DFT results

| crystal | system | method | remark | sphere-integrated magnetic moment on the MgF₄ fragment after 8.98 fs [Bohr magnetons] | sphere-integrated magnetic moment on the MgF₄ fragment after 19.59 fs [Bohr magnetons] | sphere-integrated magnetic moment on the MgF₄ fragment after 28.74 fs [Bohr magnetons] | sphere-integrated magnetic moment on the MgF₄ fragment after 40.22 fs [Bohr magnetons] | sphere-integrated magnetic moment on the MgF₄ fragment after 54.34 fs [Bohr magnetons] |
|---|---|---|---|---|---|---|---|---|
| MgO(100) with each replaced O exchanged for 2 F, 2.8 per nm², starting from the bare surface | recoil ejection of MgF4 from the surface, kick along the outward normal to the group MgF4 as a whole with ligands that it shared with its neighbours, which has 4 F-Mg bonds to the surface and whose Mg is outermost, 1.41 nm² cell at 0 K, one trajectory after a recoil of 17.76 eV | r²SCAN molecular dynamics | the fragment may still share charge with the slab where its flight was stopped | 0.00 | 0.00 | 0.00 | 0.00 | 0.00 |